DFT results

Formula	Case	Method	Remark	Nuclear stopping cross section (at 248 eV) [eV Å²]	Nuclear stopping cross section (at 744 eV) [eV Å²]	Nuclear stopping cross section (at 2480 eV) [eV Å²]	Nuclear stopping cross section (at 7440 eV) [eV Å²]
isolated neutral B–O atom pair	oxygen projectile, boron target at rest, energies in the laboratory system, classical scattering by the repulsive branch of the lowest state identified	scalar-relativistic r2SCAN	not checked against measurements	135	201	232	225